First-principles data

Within HSE06 hybrid DFT, a (1 0 0)-oriented surface of tetragonal La$_4$CoBi$_2$ (space group I4/mmm) (12.4 Å slab) is found to have a work function Φ of 2.89 eV.
A Bi atom occupying a Ge lattice site in tetragonal SrCuPtGe$_2$ (space group I$\bar{4}$m2) (site fraction 1/10) was studied in r2SCAN+SOC (remark: doubtful: it includes the strain energy of another functional's geometry), where its ΔE$_{sub}$ equals 0.13 eV.
Within HSE06 hybrid DFT, a (11$\bar{2}$0)-oriented surface of rhombohedral SrCaNiZn (space group R3m) (8.3 Å slab) (remark: doubtful: it includes the strain energy of another functional's geometry) is found to have an E$_{surf}$ of 0.63 J/m^2.
monoclinic IrGeSe (space group P2$_1$) was studied in r2SCAN meta-GGA, where its a equals 6.166 angstrom, its unit-cell parameter b equals 6.130 angstrom, its unit-cell edge length c equals 6.267 angstrom, its crystal density equals 10.55 g/cm3, its average nearest-neighbor distance equals 2.441 angstrom and its interaxial angle β in the conventional cell equals 113.9 °.
tetragonal LiLuS$_2$ (space group I4$_1$/amd) was studied in PET-OMAD-S (machine-learned potential), where its stiffness matrix element C44 equals 18.72 GPa, its Poisson's ratio (Voigt–Reuss–Hill average) equals 0.295, its longitudinal sound velocity v$_l$ (polycrystalline) equals 4.251 km s⁻¹, its speed of sound (shear waves, polycrystal) equals 2.293 km s⁻¹ and its θ$_D$ from the mean sound velocity equals 286.8 K.
orthorhombic SrPtZn (space group Pnma) was studied in r2SCAN meta-GGA, where its N(E) within ~0.4 eV of E$_F$ equals 0.331 states/eV per atom.
A two-dimensional (2D) nanosheet of monoclinic CuSe$_2$Cl (space group P2$_1$/c) (3 layers thick) was studied in r2SCAN-L, where its VBM depth below vacuum equals 5.55 eV.
tetragonal Fe$_2$CoSi (space group I4/mmm) was studied in r2SCAN meta-GGA (remark: doubtful), where its Hill shear modulus equals 34.61 GPa, its Hill-averaged Young's modulus equals 97.55 GPa, its ΔE$_{mix}$ vs. Fm$\bar{3}$m Fe$_3$Si and Fm$\bar{3}$m Co$_3$Si equals 72.86 meV atom⁻¹, its Poisson's ratio (Voigt–Reuss–Hill average) equals 0.409, its longitudinal sound velocity v$_l$ (polycrystalline) equals 5.526 km s⁻¹ and its speed of sound (shear waves, polycrystal) equals 2.164 km s⁻¹.